First-principles data

[DFT (PBEsol)] Ga4Al3P3Sb4 (space group R3m): formation energy per atom = -0.18 eV atom⁻¹